First-principles data

Compound & Space group & Case & Functional & Result \\
\hline
Mo2O8W & C2/m & - & MACE-MPA-0 (machine-learned potential) & isotropic shear modulus μ (Hill approximation) 17.77 GPa; E_Hill 44.80 GPa; Poisson's ratio from the Hill-averaged bulk and shear moduli 0.260; longitudinal wave velocity of the polycrystalline aggregate 3.582 km/s; polycrystalline shear wave velocity 2.039 km/s; Debye temperature from elastic constants 258.5 K \\
InNZr2 & P6_3/mmc & +0.5% [0001] uniaxial strain & r2SCAN+SOC & average DOS within approximately ±0.2 eV of the Fermi level 0.405 states/eV per atom; strain energy per atom 0.248 meV/atom; uniaxial tensile stress (negative in compression) 0.862 GPa \\
MgNiGa & I4mm & on the lattice of MgPdGa & PET-OMat-S (machine-learned potential) & C44 43.38 GPa; Poisson's ratio from the Hill-averaged bulk and shear moduli 0.271 \\
Na2SbScSe4 & P2/m & - & PBEsol & average nearest-neighbor distance at the 6-coordinate Se site 2.890 angstrom \\